| formula | symmetry | theory | r2SCAN+SOC band gap [eV] |
|---|---|---|---|
| YIrGe | Pnma | r2SCAN with spin-orbit coupling | 0.00 |
| ordered GaSb$_{0.875}$As$_{0.125}$ | F$\bar{4}$3m | r2SCAN with spin-orbit coupling | 0.00 |
| Ca3Mg4Sn4 | Immm | r2SCAN with spin-orbit coupling | 0.00 |
| InGa$_{2}$Te$_{3}$ | C2/m | r2SCAN with spin-orbit coupling | 1.21 |
| Ru3PdGa4 | Pmmm | r2SCAN with spin-orbit coupling | 0.00 |
| Y2GeCl2 | R-3m | r2SCAN with spin-orbit coupling | 0.28 |
| dititanium carbide (Ti$_{2}$C) | Fd$\bar{3}$m | r2SCAN with spin-orbit coupling | 0.00 |
| Li$_{3}$Pd$_{4}$Sb | I4/mmm | r2SCAN with spin-orbit coupling | 0.00 |